Simulation summary

- ferroelectric LiTaO3: GGA-PBE G_Hill 85.57 GPa, VRH Young's modulus 208.5 GPa, stiffness matrix element C11 223.8 GPa, stiffness matrix element C12 49.31 GPa, stiffness matrix element C13 77.64 GPa, stiffness matrix element C33 261.1 GPa; vs measured: shear modulus = 92.02 GPa (trigonal, 298 K, Hill average of single-crystal elastic constants), Young's modulus = 200 GPa (approximate value), C11 = 228 GPa (single crystal, 298 K, constant electric field), C12 = 47 GPa (single crystal, 298 K, constant field), C13 = 83.6 GPa (single crystal), C33 = 278.1 GPa (single crystal, 298 K, constant field)
- Ba2OI2 (Ibam, no. 72): GGA-PBE G_Hill 7.99 GPa, VRH Young's modulus 21.33 GPa, Poisson's ratio ν_H in the Hill approximation 0.334
- Ga4AlAs2P2Sb (Cm, no. 8): SevenNet-l3i5 (machine-learned potential) G_Hill 32.86 GPa, VRH Young's modulus 84.08 GPa, highest Γ-point phonon frequency of the simulation cell 391.5 cm^-1, excess enthalpy over a mechanical mixture of Cm Ga4AlAs4Sb and Cm Ga4AlP4Sb -4.352 meV/atom, Poisson's ratio ν_H in the Hill approximation 0.280, estimated Vickers hardness (empirical correlation) 4.961 GPa
- Ge2HfSiN4O2 (P1, no. 1): SevenNet-l3i5 (machine-learned potential) G_Hill 42.28 GPa, VRH Young's modulus 107.6 GPa, highest Γ-point phonon frequency of the simulation cell 935.0 cm^-1, Poisson's ratio ν_H in the Hill approximation 0.272, polycrystalline longitudinal elastic wave velocity v_l 5.287 km/s, S-wave velocity of the polycrystalline material 2.958 km/s